{"formula": "m-HfO₂ (1̄11) slab in vacuum (P21/c, 4 cation layers)", "case": "pristine surface", "xc": "r2SCAN+rVV10", "remark": "not checked against measurements", "σ_surf along the 6.69 Å cell vector (tension-positive convention) [N/m]": 3.92, "diagonal component of the surface stress tensor perpendicular to the 6.69 Å lattice vector (tension taken as positive) [N/m]": 2.43, "magnitude of the surface shear stress along the 6.69 Å cell edge [N/m]": 0.10}